Computed values

SiO$_{2}$(101) (α-cristobalite, 4.9 single silanols/nm²), reaction O-Ge(OEt)3* + Te(SiMe3)2 → O-Ge(OEt)2(Te(SiMe3))* + SiMe3(OEt) (ligand swap with a co-reactant; following O-H* + Ge(OEt)4 → O-Ge(OEt)3* + EtOH; the grafted Ge is bonded to one O of the surface), 1.63 nm² surface cell | RPBE//r²SCAN+rVV10 (remark: not checked against measurements) | reactant adsorption energy (negative if bound): 0.54 eV | reaction energy from separated reactants to separated products: -0.71 eV | reaction energy ΔE at the best site sampled, with reactants and products at infinite separation: -0.76 eV | energy of the adsorbed products relative to the separated reactants, prior to desorption: -0.16 eV | desorption energy E$_{des}$ of the gaseous product: -0.55 eV